crystal & case & functional & remark & result \\
\hline
Cl adatoms on Al/Cu-terminated η2-CuAl(001), axes b < c < a & supercell area of 1.23 nm² & rev-vdW-DF2 & - & work function for an areal density of 0.8 adsorbates per nm² 4.57 eV; mean net charge per adsorbate from Bader analysis, coverage 0.8 per nm² -0.84 e; work function for an areal density of 4.1 adsorbates per nm² 5.92 eV; mean net charge per adsorbate from Bader analysis, coverage 4.1 per nm² -0.80 e; work function for an areal density of 5.7 adsorbates per nm² 5.96 eV; mean net charge per adsorbate from Bader analysis, coverage 5.7 per nm² -0.78 e \\
bare W(100) following fluorine adsorption, 7.5 × 10¹⁴ cm⁻² F added & 0.80 nm² supercell & RPBE//r²SCAN+rVV10 & r2SCAN+rVV10 missed its lab check on level shifts; r2SCAN+rVV10's magnetism here may be an artefact & work function 5.80 eV; work function change relative to the unmodified surface 1.62 eV \\